Calculated properties

When the zirconium-lanthanum pair (Zr_Hf–La_Hf) in monoclinic hafnium dioxide (charge +2, spin 3/2, about C1 symmetry, nucleus: O with 3 Hf at 2.13 to 2.28 Å and 1 O at 2.37 Å, with the most spin) is calculated with HSE06, the isotropic ¹⁷O hyperfine coupling a is -15.1 MHz, the axial ¹⁷O hyperfine coupling b (A∥ = a + 2b) is -40.3 MHz, the quadrupole coupling eQVzz/h of ¹⁷O is -14.1 MHz, the field-gradient asymmetry η is 0.18, the net spin on the atom (in its Voronoi cell) is 0.809 electrons and the net s spin on the atom (in its PAW sphere) is 0.012 electrons.
We ran DD-PBE0 on HSE06 geometries on the zirconium-carbon pair (Zr_Si–C_Si) in low quartz (silicon dioxide) (charge +1, spin 1/2, about C1 symmetry, nucleus: O with 2 Si at 1.60 to 1.63 Å, 2.52 Å from the atom with the most spin) and found that its isotropic ¹⁷O hyperfine coupling a is -4.71 MHz, its axial ¹⁷O hyperfine coupling b (A∥ = a + 2b) is -8.72 MHz, its quadrupole coupling eQVzz/h of ¹⁷O is -5.23 MHz and its net spin on the atom (in its Voronoi cell) is 0.043 electrons.
When the niobium-hafnium pair (Nb_Zr–Hf_Zr) in m-zirconium oxide (charge -1, spin 1, about C1 symmetry, nucleus: O with 3 Zr at 2.14 to 2.22 Å and 1 Nb at 2.27 Å, 2.27 Å from the atom with the most spin) is calculated with DD-PBE0 on HSE06 geometries, the isotropic ¹⁷O hyperfine coupling a is 1.59 MHz, the axial ¹⁷O hyperfine coupling b (A∥ = a + 2b) is 1.02 MHz, the quadrupole coupling eQVzz/h of ¹⁷O is -1.17 MHz and the net spin on the atom (in its Voronoi cell) is 0.046 electrons.
When the vacancy-lanthanum pair (Vac_O–La_Al) in α-aluminium oxide (charge +1, spin 1/2, about C1 symmetry, nucleus: O with 4 Al at 1.85 to 1.98 Å, 1.95 Å from the atom with the most spin) is calculated with HSE06, the isotropic ¹⁷O hyperfine coupling a is -52.1 MHz, the axial ¹⁷O hyperfine coupling b (A∥ = a + 2b) is -7.40 MHz, the quadrupole coupling eQVzz/h of ¹⁷O is 2.60 MHz, the field-gradient asymmetry η is 0.35, the net spin on the atom (in its Voronoi cell) is 0.052 electrons and the net s spin on the atom (in its PAW sphere) is 0.006 electrons.
When Ge on La's site next to N on O's site in hexagonal La2O3 in P-3m1 (charge +1, spin 1/2, on the O site with 4 La at a mean 2.39 Å, about C1 symmetry, nucleus: O with 5 La at 2.41 to 2.90 Å and 1 N at 2.75 Å, 2.75 Å from the atom with the most spin) is calculated with DD-PBE0 on HSE06 geometries (remark: this charge is never the stable one), the isotropic ¹⁷O hyperfine coupling a is -25.0 MHz, the axial ¹⁷O hyperfine coupling b (A∥ = a + 2b) is -19.1 MHz, the quadrupole coupling eQVzz/h of ¹⁷O is 0.89 MHz and the net spin on the atom (in its Voronoi cell) is 0.114 electrons.
We ran r2SCAN on HSE06 geometries on a rhodium atom occupying a titanium lattice site in antiferrodistortive strontium titanium oxide (charge +1, spin 1, about C1 symmetry, nucleus: O with 1 Rh at 1.86 Å, 1 Ti at 2.14 Å and 2 Sr at 2.68 to 2.75 Å, 1.86 Å from the atom with the most spin) (remark: some of the distortion may be the host's own; in a test radical the isotropic part was over 25% off the all-electron value) and found that its isotropic ¹⁷O hyperfine coupling a is -17.2 MHz and its axial ¹⁷O hyperfine coupling b (A∥ = a + 2b) is 12.1 MHz.
When the vacancy-silicon pair (Vac_O–Si_Ge) in rutile germanium oxide (charge +1, spin 1/2, about C2v symmetry, nucleus: O with 3 Ge at 1.87 to 1.93 Å, 1.87 Å from the atom with the most spin) is calculated with DD-PBE0 on HSE06 geometries (remark: this charge is never the stable one), the isotropic ¹⁷O hyperfine coupling a is -164 MHz, the axial ¹⁷O hyperfine coupling b (A∥ = a + 2b) is -15.8 MHz, the quadrupole coupling eQVzz/h of ¹⁷O is 8.98 MHz and the net spin on the atom (in its Voronoi cell) is 0.107 electrons.
When Zn on Y's site in cubic Y2O3 in Ia-3 (charge 0, spin 1/2, on the Y site with 6 O at a mean 2.28 Å, about C1 symmetry, nucleus: O with 3 Y at 2.26 to 2.37 Å, with the most spin) is calculated with DD-PBE0 on HSE06 geometries (remark: a lower, rearranged state exists), the isotropic ¹⁷O hyperfine coupling a is -43.0 MHz, the axial ¹⁷O hyperfine coupling b (A∥ = a + 2b) is -124 MHz, the quadrupole coupling eQVzz/h of ¹⁷O is -15.2 MHz and the net spin on the atom (in its Voronoi cell) is 0.848 electrons.
When the phosphorus-boron pair (P_Si–B_Si) in hafnon (hafnium orthosilicate) (charge -1, spin 1/2, about C1 symmetry, nucleus: O with 1 P at 1.60 Å and 2 Hf at 2.21 to 2.28 Å, 1.6 Å from the atom with the most spin) is calculated with HSE06 (remark: this charge is never the stable one), the isotropic ¹⁷O hyperfine coupling a is -15.6 MHz, the axial ¹⁷O hyperfine coupling b (A∥ = a + 2b) is -3.84 MHz, the quadrupole coupling eQVzz/h of ¹⁷O is -5.76 MHz, the field-gradient asymmetry η is 0.40, the net spin on the atom (in its Voronoi cell) is 0.023 electrons and the net s spin on the atom (in its PAW sphere) is 0.002 electrons.
We ran r2SCAN on HSE06 geometries on Ni on Mg's site in MgO in Fm-3m (charge -1, spin 1/2, about D2h symmetry, nucleus: O with 5 Mg at 2.05 to 2.09 Å and 1 Ni at 2.15 Å, 2.15 Å from the atom with the most spin, mean of 2 alike) (remark: in a test radical the isotropic part was over 25% off the all-electron value) and found that its isotropic ¹⁷O hyperfine coupling a is -29.1 MHz and its axial ¹⁷O hyperfine coupling b (A∥ = a + 2b) is -4.99 MHz.
We ran PBEsol on HSE06 geometries on the lithium-iron pair (Li_Ga–Fe_Ga) in β-gallia in C2/m, no. 12 (charge +1, spin 3, on the Ga site with 4 O at a mean 1.84 Å and the Ga site with 6 O at a mean 2.00 Å, about C1 symmetry, nucleus: O with 2 Ga at 1.82 to 1.96 Å and 1 Fe at 1.97 Å, 1.97 Å from the atom with the most spin) (remark: not a gapped ground state in this method) and found that its isotropic ¹⁷O hyperfine coupling a is -12.5 MHz, its axial ¹⁷O hyperfine coupling b (A∥ = a + 2b) is -1.61 MHz, its quadrupole coupling eQVzz/h of ¹⁷O is 4.25 MHz and its net spin on the atom (in its Voronoi cell) is 0.187 electrons.
When Cu on Zn's site next to Sn on Zn's site in wurtzite ZnO in P63mc (charge +2, spin 1/2, about C1 symmetry, nucleus: O with 1 Cu at 1.91 Å and 3 Zn at 1.97 to 2.00 Å, 1.91 Å from the atom with the most spin) is calculated with r2SCAN on HSE06 geometries (remark: in a test radical the isotropic part was over 25% off the all-electron value), the isotropic ¹⁷O hyperfine coupling a is -40.9 MHz and the axial ¹⁷O hyperfine coupling b (A∥ = a + 2b) is -20.1 MHz.